Calculated properties

DFT (r2SCAN) run on Zn2Pt9Rh (P4/mmm, tetragonal) finished: resistivity times mean free path along worst axis = 22.1 ×10⁻¹⁶ Ω m²
DFT (r2SCAN) run on CuAg5Au2 (Pbam) finished: resistivity times mean free path along worst axis = 10.5 ×10⁻¹⁶ Ω m²
DFT (r2SCAN) run on Mg2VPt9 (P4/mmm) finished: resistivity times mean free path along worst axis = 18.4 ×10⁻¹⁶ Ω m²
DFT (r2SCAN) run on Sc3SbSe2 (C2/c, monoclinic) finished: resistivity times mean free path along worst axis = 21.8 ×10⁻¹⁶ Ω m²
DFT (r2SCAN) run on Ga2Ni4Ba (P42/mnm, tetragonal) finished: resistivity times mean free path along worst axis = 28.7 ×10⁻¹⁶ Ω m², spin polarisation of current = 40 %
DFT (r2SCAN) run on InRhTm (P-62m, hexagonal) finished: resistivity times mean free path along worst axis = 25.7 ×10⁻¹⁶ Ω m²
DFT (r2SCAN) run on SrCu2P2 (P4/nmm) finished: resistivity times mean free path along worst axis = 50.9 ×10⁻¹⁶ Ω m²
DFT (r2SCAN) run on Pt2IrMg4 (R-3m, rhombohedral) finished: resistivity times mean free path along worst axis = 19.4 ×10⁻¹⁶ Ω m²
DFT (r2SCAN) run on SnPt2Ce (P63/mmc, hexagonal) finished: resistivity times mean free path along worst axis = 39.4 ×10⁻¹⁶ Ω m²
DFT (r2SCAN) run on La3Cu4Ga2 (C2/m) finished: resistivity times mean free path along worst axis = 26.1 ×10⁻¹⁶ Ω m²
DFT (r2SCAN) run on LaScZn4 (P6/mmm) finished: resistivity times mean free path along worst axis = 19.0 ×10⁻¹⁶ Ω m²
DFT (r2SCAN) run on Al2Fe15Nd2 (R-3m, rhombohedral) finished: resistivity times mean free path along worst axis = 19.0 ×10⁻¹⁶ Ω m², spin polarisation of current = 61 %